[GGA-PBE] SnGeSi₂O₈ (P1) (remark: doubtful: the cell and its end members may not have kept one structure): mixing enthalpy with respect to P21 GeSiO₄ and P21 SnSiO₄ = 10.35 meV/atom
[PET-MAD-S 1.6+D3(BJ) (machine-learned potential)] (11-20)-oriented AlBN₂ surface (R3m), thickness t = 4.3 Å: surface energy = 1.93 J/m2
[PET-OMAD-S (machine-learned potential)] BiSbSe₂Te (R3m) (remark: doubtful: it includes the strain energy of another functional's geometry): heat of formation = -0.24 eV atom⁻¹
[HSE03] W2MoS6, Bi substituting for W (site 1 of 2) in a sheet, 25% Bi: electron work function = 5.61 eV